{"compound": "monoclinic TaNbPd6", "space_group": "P2_1/m, monoclinic", "system": "at 2 GPa", "method": "r²SCAN", "electronic density of states near the Fermi level (within about 0.4 eV) [states/eV per atom]": 0.522}